ωB97X-D3(BJ) run on product complex of the gas-phase ligand exchange Sn(N(CH3)2)4 + Zn(C2H5)2 → Sn(N(CH3)2)3(C2H5) + Zn(N(CH3)2)(C2H5), singlet finished: d(Zn–N) for the bond formed by the reaction = 1.98 Å, Mayer bond order for the zinc–nitrogen bond established in the course of the reaction = 0.52